DFT results

Compound & Symmetry & System & Method & Remark & Result \\
\hline
β-Si3N4 & P63/m & N on Si's site, charge -1 & r2SCAN & - & Bader charge on a single N atom at 3.6 Å from the defect centre -2.31 e \\
low-cristobalite SiO$_{2}$ (101) facet terminated by single silanols at 4.9/nm² & - & N atom (in C3H9AlNO; bonded to 2 H and Al; accepting an H bond from O) of the adsorbed product of the step O-AlMe(OiPr)* + NH3 → O-Al(NH2)(OiPr)* + CH4 (earlier: AlMe2(OiPr) monomer binds at O-H and loses Me as CH4), surface coverage 0.61 nm⁻² & r²SCAN on r²SCAN+rVV10 geometries & the product may have lower forms & initial-state Bader charge of N (no core hole) -1.57 e; Bader atomic charge q(N) in the core-hole final state, hole charge counted -1.37 e; increase in the adsorbate's Bader electron population with the core hole (an overestimate of the charge transfer) 0.13 \\